Computed values

gas-phase dissociation YCl2(OMe) → YCl2 + OCH3; CCSD(T)//ωB97X-D3(BJ) (remark: not checked against measurements); dissociation energy at 0 K 5.16 eV
zinc oxide (ZnO), Sc_Zn defect, net charge +1 per defect, number density 1 x 10^20/cm^3, scattering by free charge carriers excluded; HSE06 (partly with r2SCAN force constants) + T-matrix and Boltzmann transport (remark: the same calculation in r2SCAN missed its lab check on dopants that give free carriers; the longest shear waves are probably too slow); mean rate of pure mass-difference scattering of phonons by defects at 0.5 THz 0.0010 ns⁻¹; mean rate of pure mass-difference scattering of phonons by defects at 1 THz 0.016 ns⁻¹
amorphous Ga-Zn-O with Ga:Zn = 5:1, O atom (neighbours Ga at 1.88 Å (which has 4 O), Zn at 2.08 Å (4 O), Ga at 2.10 Å (4 O), Ga at 2.15 Å (6 O); 2.76 Å from the defect) at an O vacancy (charge +1; the missing O was bonded to 3 Ga and 1 Zn; nearest metals Ga at 1.6 Å, Ga at 1.9 Å, Zn at 2.6 Å, Ga at 2.8 Å and Ga at 3.6 Å); LAK on r2SCAN geometries (remark: a learned potential made the glass; this form is never the stable one in HSE06); s contribution to the local spin moment in the PAW sphere 0.005 electrons; p-orbital spin population in the atom's PAW sphere 0.054 electrons
amorphous Ga-Zn-O with Ga:Zn = 2:1, Ga atom (neighbours O at 1.81, 1.83 and 1.84 Å; nearest metal Ga at 2.88 Å; 1.81 Å from the defect) at an O vacancy (charge +1; the missing O was bonded to 2 Ga and 1 Zn; nearest metals Ga at 1.4 Å, Ga at 1.8 Å, Zn at 2.6 Å, Ga at 3.5 Å and Zn at 3.6 Å); LAK on r2SCAN geometries (remark: not checked against measurements; a learned potential made the glass; the isotropic part lacks core polarization; this form is never the stable one in HSE06); isotropic component of the ⁶⁹Ga hyperfine coupling tensor 883 MHz; ⁶⁹Ga principal HFCC (smallest in magnitude) 825 MHz; intermediate-magnitude principal value of the ⁶⁹Ga hyperfine tensor 827 MHz; ⁶⁹Ga hyperfine principal value (largest in magnitude) 997 MHz
Th-segregated Ir(111)/wz-AlN(000-1) coincidence interface, N-terminated, solute in place of Ir, 1.5 Å away from the interface plane, areal density one solute per 0.77 nm², 4:3 cell matching, rotation angle 30°, AlN in-plane strains of 1% and 1%; r2SCAN meta-GGA (remark: not checked against measurements; an idealized interface, with no sites tried inside the AlN; the solute relaxes over 1 Å off that site); dopant or impurity segregation energy, bulk Ir substitutional site as zero (negative if trapped) -2.46 eV
gas-phase reaction Hf(CH3)2Cp2 + Si(OH)(OSiH3)3 → Hf(OSi(OSiH3)3)(CH3)2Cp + CpH, second reactant: a molecular model of a lone silanol; surface modeled: silica; transition-state theory with Eckart tunneling on PBE0-D3(BJ)//ωB97X-D3(BJ) (remark: not checked against measurements; part of the path wasn't followed, so the barrier may be higher); common logarithm of the high-pressure limiting rate coefficient in cm³ molecule⁻¹ s⁻¹ at 100 °C -24.2; common logarithm of the high-pressure limiting rate coefficient in cm³ molecule⁻¹ s⁻¹ at 200 °C -22.9; common logarithm of the high-pressure limiting rate coefficient in cm³ molecule⁻¹ s⁻¹ at 300 °C -22.0; common logarithm of the high-pressure limiting rate coefficient in cm³ molecule⁻¹ s⁻¹ at 400 °C -21.3
gaseous Mo(MeCp)(CO)⁺, triplet, cation of: carbonyl(methylcyclopentadienyl)molybdenum; r2SCAN-D4//ωB97X-D3(BJ) (remark: the singlet is spin-contaminated, so the true gap is probably about twice this); E_el(S = 0) − E_el(S = 1) 0.33 eV
bare Ru(0001), surface Ru atom (bonded to 9 Ru, and to Ta of the adsorbate; 0.1 Å below the adsorbate-free surface's top heavy atom) beside intact adsorbed TaCl5, coverage 0.99 per nm²; r2SCAN+rVV10; shortest Ru–Ru bond length 2.52 Å; d_max(Ru–Ru) 2.75 Å; d(Ru–Ta_ads) 2.49 Å
hafnium silicate (HfSiO4) [I4_1/amd, #141], H_i defect, charge 0, spin 1/2, about C2 symmetry, nucleus: Hf with 8 O at 2.11 to 2.26 Å, 4.14 Å from the atom with the most spin, mean of 2 alike; PBEsol on HSE06 geometries (remark: this charge is never the stable one; the isotropic part lacks core polarization); isotropic component of the ¹⁷⁷Hf hyperfine tensor 15.1 MHz; axial part (A∥ − A_iso)/2 of the ¹⁷⁷Hf hyperfine tensor 1.21 MHz
amorphous In-Ga-O with In:Ga = 3:1, In atom (bonded to 6 O; 3.67 Å from the defect) at an O vacancy (charge +2; the missing O was bonded to 2 In and 1 Ga; nearest metals In at 2.4 Å, In at 2.5 Å, Ga at 3.0 Å, In at 3.2 Å and Ga at 3.4 Å); LAK on r2SCAN geometries (remark: such values missed their lab check, which had only other elements; a learned potential made the glass; the sign means little, as η is near 1); C_Q (e²qQ/h) of ¹¹⁵In -209 MHz
e + AlH3(PH3) → PH3 + AlH3+ + 2e (dissociative ionization, gas phase); PBE0-D3(BJ)//ωB97X-D3(BJ) (remark: not checked against measurements); thermodynamic threshold energy at 0 K 10.89 eV
titanium disilicide (TiSi2) [Fddd, #70], Al diffusion by exchange with a vacancy, Si-substitutional, in a pair with V_Si, axes chosen so that c > b > a, rich limits at Δμ_i = 0 or zero vacancy formation energy, whichever is reached first, without other compounds; RPBE on r2SCAN geometries (remark: the same calculation in r2SCAN missed its lab check; diffusion in real samples may be far faster); Q with thermal equilibrium vacancies (Ti-rich limit) 2.22 eV; Q with thermal equilibrium vacancies (Si-rich limit) 2.99 eV